First-principles data

| Formula | Space group | Method | Result |
|---|---|---|---|
| defect chalcopyrite HgGa2Se4 | I-4 | r2SCAN+rVV10 | phonon cutoff frequency 274 cm⁻¹; zone-center wavenumber νLO of the highest longitudinal mode 274 cm⁻¹; average phonon frequency 146 cm⁻¹; Debye characteristic temperature from the first moment of the phonon spectrum 281 K; largest gap in the phonon spectrum 8 cm⁻¹; ZPVE 27.2 meV per atom |
| SrB6 | Pm-3m | r2SCAN | rms atomic displacement of strontium per Cartesian direction at 298 K 0.078 Å; rms atomic displacement of boron per Cartesian direction at 298 K 0.063 Å |